At the r²SCAN level, a free-standing 2.99 nm thick (0001) film of Cu2Al3 [P-3m1] (30 atomic layers, both faces Al-terminated and cut 0.95 Å above the next Cu layer) (remark: magnetic here, unlike the bulk, perhaps spuriously; another spin state competes) shows an electronic density of states at the Fermi energy, N(E<sub>F</sub>) of 0.254 states/(eV atom). According to LAK on r2SCAN geometries, an O atom (bonded to 4 In; 3.85 Å from the defect) at an O vacancy holding one H (charge +1; as H on metal; the missing O was bonded to 4 In; nearest metals In at 2.3 Å, In at 2.4 Å, In at 2.5 Å, In at 2.5 Å and In at 3.0 Å) in In<sub>2</sub>O<sub>3</sub> with an amorphous structure (remark: such values missed their lab check; a learned potential made the glass) has a C_Q (e²qQ/h) of ¹⁷O of -1.19 MHz. According to GGA-PBEsol, Ti diffusion along the Σ5 (001) twist grain boundary in bcc Mo (remark: the same calculation in r2SCAN missed its lab check) has an E<sub>segr</sub> vs the solute in its ground-state site in bulk Mo (<0 = bound) of 0.18 eV. At the LAK on r2SCAN geometries level, an O atom (bonded to 1 In, 1 Ga and 1 Zn; 2.88 Å from the defect) at an O vacancy holding two H (charge +2; as one H on metal and a hydroxyl; the missing O was bonded to 1 In and 2 Ga; nearest metals Ga at 1.9 Å, In at 2.1 Å, Ga at 2.5 Å, In at 3.1 Å and Ga at 3.5 Å) in non-crystalline In–Ga–Zn oxide with [In]:[Ga]:[Zn] = 2:3:1 (remark: such values missed their lab check; a learned potential made the glass) shows a C_Q (e²qQ/h) of ¹⁷O of 4.10 MHz.